Computed values

crystal & system & functional & remark & result \\
\hline
suspended 2-cation-layer-thick membrane cut parallel to the (010) plane of polar orthorhombic HfO2 (Pmn2_1) & indexed with a = 3.4 Å, b = 5.1 Å, c = 3.8 Å, no adsorbates & r2SCAN+rVV10 & not checked against measurements; the k-mesh can miss a band edge & E_vac − E_VBM averaged over both surfaces 8.25 eV; electron affinity referenced to the mean vacuum level of the two surfaces 3.11 eV; theoretical electronic band gap (counting any surface states) 5.1 eV \\
unsupported 8-cation-layer slab model of the (01-12) surface of α-Al2O3 (corundum, R-3c) & each surface loses 1 O per 24 Å² cell and gains 2 F per O lost, hkl referred to a 4.8 × 4.8 × 13.0 Å cell & one-shot HSE06 on r2SCAN+rVV10 orbitals and geometries & not checked against measurements; the k-mesh can miss a band edge & E_vac − E_VBM averaged over both surfaces 10.29 eV; electron affinity referenced to the mean vacuum level of the two surfaces 3.40 eV; theoretical electronic band gap (counting any surface states) 6.9 eV \\
a free-standing (100) film of 6 cation layers cut from brookite (Pbca) TiO2 & indexed on a 9.2 × 5.4 × 5.1 Å cell, with 1 HCl taken up on each face per 28 Å² cell & one-shot HSE06 on r2SCAN+rVV10 orbitals and geometries & not checked against measurements; sensitive to the arrangement of H; the k-mesh can miss a band edge & E_vac − E_VBM averaged over both surfaces 9.14 eV \\
a free-standing (001) film of 6 cation layers cut from non-polar orthorhombic (Pbcn) Hf0.5Zr0.5O2 & indexed on a 5.0 × 5.7 × 5.2 Å cell, Hf and Zr in alternate planes, with 1 H2O taken up on each face per 28 Å² cell & one-shot HSE06 on r2SCAN+rVV10 orbitals and geometries & this method missed its lab check; sensitive to the arrangement of H; the k-mesh can miss a band edge & ionization energy from the bulk VBM averaged over both surfaces 7.38 eV \\
a free-standing (011) film of 8 cation layers cut from polar orthorhombic (Pca21) ZrO2 & polar axis c, with 3 × (O replaced by NH) on each face per 38 Å² cell & one-shot HSE06 on r2SCAN+rVV10 orbitals and geometries & this method missed its lab check; it may have no barrier to the lower form; sensitive to the arrangement of H; only metastable; the k-mesh can miss a band edge & bulk-based ionization potential (IP) of the positive polar face 5.79 eV; IP (bulk VBM, P⁻ surface) 6.81 eV \\
free-standing (100) film of 4 cation layers cut from body-centred tetragonal (P42/mnm) GaN & indexed with a = 5.5 Å, b = 5.5 Å, c = 3.2 Å, no adsorbates & HSE06 on r2SCAN+rVV10 geometries & this method missed its lab check; the k-mesh can miss a band edge & ionization energy from the bulk VBM averaged over both surfaces 6.32 eV \\